Calculated properties

According to PBE+D3(BJ), molybdenum rhenium sulfide (Mo3ReS8) (space group P-6m2, no. 187) (-3% (0001) biaxial strain) has a volume of 16.5 Å³ per atom.